r2SCAN gives the (001) facet of MoTa2Ti [Immm, no. 71] a surface energy σ of 2.62 J m⁻².
r2SCAN+rVV10 predicts that the (0001) facet of AgS2Y [R3m, no. 160] has a surface energy σ of 0.67 J m⁻².
r2SCAN predicts that the (100) facet of Al4CuInS8 [F-43m, no. 216] (remark: may be polar) has a surface energy σ of 0.44 J m⁻².
r2SCAN gives the (010) facet of CaO6PbZr2 [Pmc21, no. 26] (remark: perhaps lowered by a distortion) a surface energy σ of 1.13 J m⁻².
r2SCAN predicts that the (010) facet of InNaSn2 [P212121, no. 19] has a surface energy σ of 0.52 J m⁻².
r2SCAN+D4 gives the (10-13) facet of Cu2Se3Si [P31, no. 144] (remark: may be polar) a surface energy σ of 0.54 J m⁻².
r2SCAN gives the (110) facet of MoTa [Cmmm, no. 65] a surface energy σ of 3.17 J m⁻².
r2SCAN gives the (10-11) facet of Ba3CaO4 [R-3c, no. 167] (remark: perhaps lowered by a distortion) a surface energy σ of 0.27 J m⁻².
r2SCAN+rVV10 predicts that the (11-20) facet of IO3Rb [R3m, no. 160] has a surface energy σ of 0.38 J m⁻².
r2SCAN predicts that the (001) facet of As4Be2PbSi [I-4, no. 82] has a surface energy σ of 0.77 J m⁻².
r2SCAN+rVV10 gives the (210) facet of CdO4Zn3 [P-43m, no. 215] a surface energy σ of 1.60 J m⁻².
r2SCAN predicts that the (100) facet of GeSc2Te4 [C2/m, no. 12] (remark: may be polar) has a surface energy σ of 0.51 J m⁻².
r2SCAN gives the (211) facet of Pt2YZn4 [P42/mnm, no. 136] a surface energy σ of 1.24 J m⁻².
r2SCAN predicts that the (100) facet of HgPo [Fm-3m, no. 225] has a surface energy σ of 0.21 J m⁻².
r2SCAN+rVV10 gives the (1-11) surface of Cu2ZnGeTe2S2 [P1] (remark: may be polar) a surface energy σ of 0.59 J m⁻².
r2SCAN predicts that the (101) surface of Th3OsTe2 [Pnma] has a surface energy σ of 0.64 J m⁻².
r2SCAN gives the (01-1) surface of Ti11O18 [P1] a surface energy σ of 1.29 J m⁻².
r2SCAN+rVV10 gives the (201) facet of KPSe5Ti [C2/m, no. 12] a surface energy σ of 0.27 J m⁻².
r2SCAN predicts that the (100) facet of TaV3 [Fm-3m, no. 225] has a surface energy σ of 2.46 J m⁻².
r2SCAN predicts that the (001) surface of MnFe2Ge2 [Pmma] has a surface energy σ of 1.50 J m⁻².
r2SCAN+rVV10 predicts that the (210) surface of Rb2HgAsI6 [Fm-3m] has a surface energy σ of 0.20 J m⁻².
r2SCAN gives the (0001) surface of LuTiB4 [P6/mmm] a surface energy σ of 3.23 J m⁻².
r2SCAN predicts that the (10-10) facet of LiMg6 [R-3, no. 148] has a surface energy σ of 0.71 J m⁻².
In the lab, Ag (Fm-3m) shows a mean surface energy of 1.14 J/m². r2SCAN gives the (10-12) facet of 4H-Ag a surface energy σ of 0.97 J m⁻².
r2SCAN predicts that the (212) facet of Hf7N8 [P-1, no. 2] has a surface energy σ of 1.57 J m⁻².
r2SCAN gives the (201) surface of CaPd3Si2 [C2/m] a surface energy σ of 1.33 J m⁻².
r2SCAN gives the (110) surface of VSbO5 [Cc] (remark: may be polar) a surface energy σ of 0.59 J m⁻².
r2SCAN+rVV10 gives the (14-50) surface of ScSb3S6 [R-3] a surface energy σ of 0.28 J m⁻².
r2SCAN gives the (102) facet of AgAlMg2Te4 [I-42m, no. 121] a surface energy σ of 0.37 J m⁻².
r2SCAN+rVV10 gives the (100) facet of Cd2SiTe4 [I-42m, no. 121] a surface energy σ of 0.39 J m⁻².
r2SCAN+U+rVV10 predicts that the (11-2) facet of Cl4CsMnTl [P21/m, no. 11] (remark: perhaps lowered by a distortion) has a surface energy σ of 0.20 J m⁻².
r2SCAN+rVV10 gives the (100) facet of BaCu2Se4Sn [Ama2, no. 40] a surface energy σ of 0.58 J m⁻².